Computed values

Co₄Nb₂O₉ (P3̄c1), 300 K by r²SCAN+U → lattice thermal conductivity (a) 4.5 W/(m K), lattice thermal conductivity (b) 4.5 W/(m K), lattice thermal conductivity (c) 4.4 W/(m K)
ZnPdTeO₆ (P3̄1c) by r2SCAN meta-GGA → isochoric specific heat at 298 K 0.412 J/(g K)